Computed values

| Formula | Symmetry | Theory | Result |
|---|---|---|---|
| NbCrGaC | P6₃mc | DFT-r2SCAN | second-order elastic constant C33 288.1 GPa; second-order elastic constant C44 140.2 GPa; νH 0.264; longitudinal wave speed cL in a polycrystal 6.631 km s⁻¹; transverse wave speed cT in a polycrystalline solid 3.754 km s⁻¹; Debye temperature from elastic wave velocities 532.2 K |
| Ta₄GaGeC₂ | P6̄m2 | DFT-PBEsol | second-order elastic constant C33 298.6 GPa; second-order elastic constant C44 173.0 GPa; νH 0.286; longitudinal wave speed cL in a polycrystal 5.200 km s⁻¹; transverse wave speed cT in a polycrystalline solid 2.848 km s⁻¹; Debye temperature from elastic wave velocities 392.5 K |
| PtNi₂Cu₃Al₆ | I4mm | DFT-HSE06 | second-order elastic constant C33 193.0 GPa; second-order elastic constant C44 101.8 GPa; νH 0.305 |
| BaFeRhP₂ | I4̄m2 | DFT-HSE06 | second-order elastic constant C33 132.8 GPa; second-order elastic constant C44 44.70 GPa; νH 0.240; longitudinal wave speed cL in a polycrystal 5.343 km s⁻¹; transverse wave speed cT in a polycrystalline solid 3.126 km s⁻¹; Debye temperature from elastic wave velocities 389.6 K |
| Zr₅Ti₂N₇ | I4/mmm | HSEsol | second-order elastic constant C33 601.0 GPa; second-order elastic constant C44 145.9 GPa; νH 0.240 |
| Ir3RhAl4 | I4/mmm | DFT-PBEsol | second-order elastic constant C33 343.1 GPa; second-order elastic constant C44 132.1 GPa; νH 0.300; longitudinal wave speed cL in a polycrystal 5.590 km s⁻¹; transverse wave speed cT in a polycrystalline solid 2.985 km s⁻¹; Debye temperature from elastic wave velocities 419.0 K |
| CaPd2Sn | P63/mmc | DFT-PBEsol | second-order elastic constant C33 81.71 GPa; second-order elastic constant C44 30.82 GPa; νH 0.297; longitudinal wave speed cL in a polycrystal 3.963 km s⁻¹; transverse wave speed cT in a polycrystalline solid 2.129 km s⁻¹; Debye temperature from elastic wave velocities 260.1 K |
| MgYbGa₄ | P6̄m2 | DFT-PBEsol | second-order elastic constant C33 98.77 GPa; second-order elastic constant C44 49.65 GPa; νH 0.254; longitudinal wave speed cL in a polycrystal 4.029 km s⁻¹; transverse wave speed cT in a polycrystalline solid 2.313 km s⁻¹; Debye temperature from elastic wave velocities 288.8 K |